Computed values

[transition-state theory on HSE06-D3(BJ)//r²SCAN+rVV10] α-cristobalite SiO2(101) slab with 4.9 single Si–OH groups per square nanometer of surface, reaction O-SiH3* + H2Se → O-SiH2(SeH)* + H2 (co-reactant's ligand exchange; following O-H* + SiH3(NiPr2) → O-SiH3* + HNiPr2; the grafted Si is bonded to one O of the surface), lateral cell size 1.63 nm² (remark: r2SCAN+rVV10 missed its lab check on barriers): log10(k_f/s⁻¹) at 300 °C starting from the adsorbed pre-reaction complex = -3.9, log10(k_f/s⁻¹) at 400 °C starting from the adsorbed pre-reaction complex = -1.8
[transition-state theory on RPBE//r²SCAN+rVV10] Si3N4 (amorphous, surface NH2: 4.3 nm⁻², surface NH: 4.3 nm⁻²), etch step (*N)3Si(NH2) + HF(g) + HF(g) → (*N)3SiF + HF(g) + NH3(g) (HF replacing NH2, with a second HF as the proton's relay), initial d(Si-N) = 1.72, 1.75, 1.77, 1.77 Å at the reacting Si, 1.72 Å bond broken, cell area 1.16 nm² (remark: r2SCAN+rVV10 missed its lab check on barriers; a higher saddle may lie on the way; a proton is already shared or passed in the adsorbed state; its edge-sharing tetrahedra may be unusually reactive; one patch of a glass that a learned potential made; one site of one small amorphous model; the saddle covers only a later part of the step; the surface is metastable, as it has a lower form): log₁₀[k(25 °C)/s⁻¹] for reaction from the adsorbed complex = -7.6, log₁₀[k(250 °C)/s⁻¹] for reaction from the adsorbed complex = 1.5, log₁₀[k(600 °C)/s⁻¹] for reaction from the adsorbed complex = 6.4
[transition-state theory on r²SCAN+rVV10] otherwise H-covered Ge(001)-2×1, reaction SiH2CH3* + H* → SiH2* + CH4(g) (elimination from an adsorbed fragment; the group's CH3 leaves with the other site's H) at the two atoms of one dimer (Ge-SiH2CH3 and Ge-H), 2.56 nm² cell (remark: not checked against measurements): log10 of the rate coefficient in s⁻¹ for crossing the barrier from the path's starting point at 300 °C = -8.9, log10 of the rate coefficient in s⁻¹ for crossing the barrier from the path's starting point at 400 °C = -5.7, log10 of the rate coefficient in s⁻¹ for crossing the barrier from the path's starting point at 500 °C = -3.3